## non-crystalline HfO₂ with 6.7 surface OH groups per square nanometer, reaction Hf(NO3)4 → Hf(NO3)3* + NO3* at a full inhibitor layer of aniline (bound by aniline + OH* → C6H6N* + H2O; 4.2 per nm²), less one molecule per cell,, supercell area 1.19 nm², p_gas = 10 Pa
transition-state theory on optB88-vdW//r2SCAN+rVV10 results
remark: not checked against measurements; from a constrained structure, not a true saddle; one patch of a glass that a learned potential made; the product can fall back, so it assumes a further step that takes 1 s; with estimated vibrations
log10 of the net turnover frequency in s⁻¹ at 150 °C, neglecting competing reactions: -8.7
log10 of the net turnover frequency in s⁻¹ at 250 °C, neglecting competing reactions: -10.1
log10 of the net turnover frequency in s⁻¹ at 350 °C, neglecting competing reactions: -11.0

## methylated amorphous SiO₂ with 2.8 × 10¹⁴ Si-CH₃/cm² and 1.4 × 10¹⁴ OH/cm² (SiOCH model), reaction O-H* + Ru(EtCp)(dmpd) → O-Ru(EtCp)* + Hdmpd (Ru(EtCp)(dmpd) = (2,4-dimethylpentadienyl)(ethylcyclopentadienyl)ruthenium) at a full inhibitor layer of bis(dimethylamino)dimethylsilane (bound by SiMe2(NMe2)2 + H* → SiC4H12N* + C2H7N; 0.7 per nm²), supercell area 1.45 nm², p_gas = 10 Pa
transition-state theory on r2SCAN+rVV10 results
remark: not checked against measurements; a spectator ligand has slipped on or left its metal; from a constrained structure, not a true saddle; one patch of a glass that a learned potential made; the slab may have a lower form; the top may be a constrained point on the way into the layer; with estimated vibrations
log10 of the net turnover frequency in s⁻¹ at 350 °C, neglecting competing reactions: -10.6

## TiN(111) capped by 1 ML O in the next-layer N positions, with one in three O bearing H, reaction Mo(C6H6)2 → Mo(C6H6)* + C6H6, supercell area 0.93 nm², p_gas = 10 Pa
transition-state theory on rev-vdW-DF2//r2SCAN+rVV10 results
remark: this method missed its lab check on sticking probabilities; a lower path may exist; a structure isn't fully relaxed
log10 of the net turnover frequency in s⁻¹ at 150 °C, neglecting competing reactions: -10.1
log10 of the net turnover frequency in s⁻¹ at 250 °C, neglecting competing reactions: -8.1
log10 of the net turnover frequency in s⁻¹ at 350 °C, neglecting competing reactions: -6.6
log10 of the net turnover frequency in s⁻¹ at 450 °C, neglecting competing reactions: -5.5

## W(110) surface covered by half a monolayer of oxygen on triply coordinated sites in a (2×1) pattern, reaction HfCl4 → HfCl3* + Cl* at a full inhibitor layer of aniline (bound by aniline → C6H6N* + ½ H2; 3.5 per nm²), supercell area 1.70 nm², p_gas = 10 Pa
transition-state theory on rev-vdW-DF2//r2SCAN+rVV10 results
remark: not checked against measurements; the product can fall back, so it assumes a further step that takes 1 s; the top may be a constrained point on the way into the layer; with estimated vibrations
log10 of the net turnover frequency in s⁻¹ at 150 °C, neglecting competing reactions: -24.4
log10 of the net turnover frequency in s⁻¹ at 250 °C, neglecting competing reactions: -22.3
log10 of the net turnover frequency in s⁻¹ at 350 °C, neglecting competing reactions: -20.8